Computed values

CH3CH2C(O)CCHCHCH adsorbed on Co(0001) by rev-vdW-DF2 => sum of net atomic Bader charges over the adsorbate -1.33 e, change in work function due to adsorption of one adsorbate per 0.85 nm² -1.09 eV, highest harmonic vibrational frequency of the adsorbate 3037 cm^-1
gaseous VOF, name: fluorooxovanadium by ωB97M-V without VV10//ωB97X-D3(BJ) => molecular dipole moment 2.81 D